[r2SCAN+rVV10] α-cristobalite SiO2(101) with a single-silanol density of 4.9 nm⁻², band of the Si-O stretch of O bonded to Hf and Si (mixed with the Hf-O stretch of O bonded to Hf and Si; one mode per cell) at the reacting site before the step O-HfCl3* + HCOOH → O-HfCl2(O2CH)* + HCl (earlier: HfCl4 binds at O-H and loses Cl as HCl), computational cell 1.6 nm² in area (remark: such values missed their lab check in r2SCAN+rVV10): harmonic vibrational wavenumber ν̃ = 1031 1/cm, harmonic band position after H → D exchange = 1033 1/cm
[DFT (PBEsol)] NH2/NH-terminated β-Si3N4(0001) (6.0 NH2 nm⁻², 6.0 NH nm⁻²), band of the wag of NH2 bonded to Hf and Si (mixed with the twist of NH2 bonded to Hf and Si; antisymmetric Si-N stretch of N bonded to Hf and two Si; the 2nd highest in wavenumber of 4 such; one mode per cell) at the reacting site after the step N-H* + HfI4 → N-HfI3* + HI, computational cell 1.5 nm² in area (remark: such values missed their lab check in r2SCAN+rVV10; the product may have lower forms): harmonic vibrational wavenumber ν̃ = 1000 1/cm
[DFT (r2SCAN)] wurtzite GaN in P63mc, Mn on Ga's site next to P on N's site, charge 0, C3v symmetry, local vibrational mode: the 2nd highest of 2, 2-fold degenerate, in a phonon gap (remark: its lab check passed, but had no case like this): ω_harm = 444 1/cm
[rev-vdW-DF2] amorphous InGaZnO4 with 6.9 OH per nm², band of the antisymmetric Si-C stretch of CH3 bonded to Si (mixed with the rock of CH3 bonded to Si; skeletal bend at Si bonded to two C and two O; one mode per cell) at the reacting site after the step O-H* + O-SiMe2(NMe2)* → (O)2SiMe2* + HNMe2 (earlier: SiMe2(NMe2)2 binds at O-H and loses NMe2 as HNMe2), 1.2 nm² cell (remark: such values missed their lab check in r2SCAN+rVV10; one small patch, and a learned potential made the glass; the product may have lower forms): harmonic vibrational wavenumber ν̃ = 767 1/cm